DFT results

Task: estimate the PBEsol result for the band of the antisymmetric C-H stretch of CH3 bonded to N (the higher in wavenumber of 2 such; one mode per cell) at the reacting site after the step O-H* + (O)2Hf(NEtMe)2* → (O)3Hf(NEtMe)* + HNEtMe (earlier: Hf(NEtMe)4 binds at O-H and loses NEtMe as HNEtMe, then the grafted group loses NEtMe as HNEtMe to another O-H) on amorphous SiO<sub>2</sub> surface with 4.1 OH groups per nm² (1.5 nm² cell) (remark: not checked against measurements; one small patch, and a learned potential made the glass; the product may have lower forms).
Answer: I<sub>IR</sub> per cell (E ⊥ surface) 3.3 km/mol